Calculated properties

Task: estimate the r2SCAN meta-GGA result for V2CAs MAX phase.
Answer: ρ 6.66 g/cm3, formation energy ΔEcp relative to the most competing phases 12 meV/atom, cohesive energy per atom 5.58 eV atom⁻¹ and electronic DOS g(EF) 0.59 per eV per atom
Experimentally, it has a density of 6.63 g/cm³ (theoretical density from lattice parameters).

Q: What does r2SCAN meta-GGA give for Ti5Ru (C2/m, #12)?
A: The ρ is 5.83 g/cm3, the formation energy ΔEcp relative to the most competing phases is 11 meV/atom, the cohesive energy per atom is 5.23 eV atom⁻¹ and the electronic DOS g(EF) is 0.91 per eV per atom.